Computed values

According to RPBE, Zn substitution for Co at the Σ11 (113)[1-10] symmetric tilt GB in fluorite CoSi2 (one solute atom per 0.94 nm²) (remark: not checked against measurements) has a solute segregation energy to the energetically preferred site from a substitutional site in bulk CoSi2 (negative if bound) of -0.46 eV.